CAM-B3LYP predicts that ordered In0.5Ga0.5P0.25As0.75 in P3m1, no. 156 has a theoretical minimum direct band gap of 2.730 eV.